SevenNet-0+D3(BJ) (machine-learned potential) run on barium magnesium zirconium oxide (BaMgZr₂O₆) (I-42m) finished: formation energy = -3.1 eV atom⁻¹